First-principles data

PtCo2Fe3 (P4/mmm), -1.5% biaxial strain in the (001) plane
functional: PBEsol
N(E) within ~0.4 eV of EF: 1.057 states/eV per atom
spin polarization ratio near the Fermi energy: -43.50 %
max. atomic spin moment ms: 2.684 Bohr magnetons
half-trace of the in-plane stress tensor (compression negative): -1.256 GPa

Al3ZnPt12 (P4/mmm)
functional: PBEsol
N(E) within ~0.4 eV of EF: 0.672 states/eV per atom

PtVS2Se2 (P3m1), on the lattice of SnPtS2Se2
functional: PBE+D3(BJ)
N(E) within ~0.4 eV of EF: 0.552 states/eV per atom
spin polarization ratio near the Fermi energy: 75.00 %
max. atomic spin moment ms: 1.437 Bohr magnetons

ordered W0.5Mo0.5N (Cc), -2% biaxial strain in the (001) plane
functional: r2SCAN
N(E) within ~0.4 eV of EF: 0.363 states/eV per atom
half-trace of the in-plane stress tensor (compression negative): -11.83 GPa

Sn3Ge5 (Pm), at 0.5 GPa
functional: vdW-DF-cx
N(E) within ~0.4 eV of EF: 0.082 states/eV per atom

Ti6HfC7 (R-3m)
functional: PBEsol
N(E) within ~0.4 eV of EF: 0.167 states/eV per atom

Ir3La (R-3m), +1.6% biaxial strain in the (0001) plane
functional: optB88-vdW
remark: doubtful: the average over energy may be far from the value at the Fermi level itself, and can even change the other way
N(E) within ~0.4 eV of EF: 0.867 states/eV per atom

ordered Ba0.75Sr0.25CoO3 (Pm), spins alternating (001) planes
functional: PBE
N(E) within ~0.4 eV of EF: 0.442 states/eV per atom
max. atomic spin moment ms: 0.784 Bohr magnetons

ordered CoGe0.5Si0.5 (P2_1/c)
functional: WC
remark: doubtful
N(E) within ~0.4 eV of EF: 0.650 states/eV per atom

TaWSeTe3 (Pm)
functional: optB88-vdW
N(E) within ~0.4 eV of EF: 0.482 states/eV per atom

MoCr2N3 (P-62m), P-62m order with 50% unlike pairs
functional: PBE
N(E) within ~0.4 eV of EF: 0.666 states/eV per atom

Ti2MoHfO8 (Cmm2)
functional: MS2
N(E) within ~0.4 eV of EF: 0.190 states/eV per atom
spin polarization ratio near the Fermi energy: 82.46 %
max. atomic spin moment ms: 1.465 Bohr magnetons

Ni3CoSi8 (C2/m)
functional: vdW-DF-C09
N(E) within ~0.4 eV of EF: 0.208 states/eV per atom

SnMo3Te8 (Pmm2)
functional: PBE
N(E) within ~0.4 eV of EF: 0.364 states/eV per atom

ordered W0.5Mo0.5Te2 (P2_1/m), -1.6% biaxial strain in the (001) plane
functional: PBE+D3(BJ)
N(E) within ~0.4 eV of EF: 0.315 states/eV per atom
strain-induced change in total energy: 5.662 meV atom⁻¹
half-trace of the in-plane stress tensor (compression negative): -2.186 GPa

PbSi3Ge4 (P3m1), -1.5% biaxial strain in the (0001) plane
functional: revPBE
N(E) within ~0.4 eV of EF: 0.161 states/eV per atom

Ge2Au2Te5 (P-3m1), P-3m1 order with 0% unlike pairs
functional: r2SCAN
N(E) within ~0.4 eV of EF: 0.503 states/eV per atom

TaTiHf2O8 (P2), on the lattice of Hf2TiVO8
functional: PBEsol
remark: doubtful
N(E) within ~0.4 eV of EF: 0.310 states/eV per atom
spin polarization ratio near the Fermi energy: 62.77 %

ordered Ta0.5Nb0.5N (P-6)
functional: PW91
remark: doubtful
N(E) within ~0.4 eV of EF: 0.140 states/eV per atom

Au3InSn4 (P-3m1)
functional: PBE
N(E) within ~0.4 eV of EF: 0.409 states/eV per atom

TaWMo2Se8 (Pmm2), +3% biaxial strain in the (010) plane
functional: PBE+D3(BJ)
remark: doubtful
N(E) within ~0.4 eV of EF: 0.259 states/eV per atom

ordered PtS0.2Se1.2Te0.6 (P3m1), +0.5% biaxial strain in the (0001) plane
functional: rev-vdW-DF2
N(E) within ~0.4 eV of EF: 0.358 states/eV per atom
strain-induced change in total energy: 0.542 meV atom⁻¹
half-trace of the in-plane stress tensor (compression negative): 0.804 GPa

TaMo3S8 (Imm2), +4.5% biaxial strain in the (010) plane
functional: LDA
N(E) within ~0.4 eV of EF: 0.272 states/eV per atom
strain-induced change in total energy: 57.48 meV atom⁻¹
half-trace of the in-plane stress tensor (compression negative): 11.18 GPa

VTi3O8 (Cmmm)
functional: PBEsol
remark: doubtful: the average over energy may be far from the value at the Fermi level itself, and can even change the other way
N(E) within ~0.4 eV of EF: 0.289 states/eV per atom
spin polarization ratio near the Fermi energy: 83.59 %

Ta2V3Si (P63/mmc)
functional: r2SCAN
N(E) within ~0.4 eV of EF: 0.972 states/eV per atom

Ti3YLa2O9 (P-3m1), at 6 GPa
functional: vdW-DF
N(E) within ~0.4 eV of EF: 0.418 states/eV per atom

TaO4 (P4/mcc)
functional: PBEsol
N(E) within ~0.4 eV of EF: 0.220 states/eV per atom

NbV2TiO8 (Pmmm)
functional: r2SCAN
N(E) within ~0.4 eV of EF: 0.360 states/eV per atom
spin polarization ratio near the Fermi energy: 86.69 %
max. atomic spin moment ms: 1.466 Bohr magnetons

Pd3Ni4Pt4Si5 (Pm), +0.75% shear strain between [010] and [001]
functional: PBEsol
N(E) within ~0.4 eV of EF: 0.493 states/eV per atom
strain-induced change in total energy: 0.175 meV atom⁻¹
shearing stress (τ): 0.551 GPa

MoP (P6_3/mmc), started as P63mc
functional: TPSS
N(E) within ~0.4 eV of EF: 0.420 states/eV per atom

ordered W0.5Mo0.5Al5 (P312), at 8 GPa
functional: PBE
N(E) within ~0.4 eV of EF: 0.181 states/eV per atom

Sb2Se (Cmce), at 6 GPa
functional: r2SCAN
N(E) within ~0.4 eV of EF: 0.458 states/eV per atom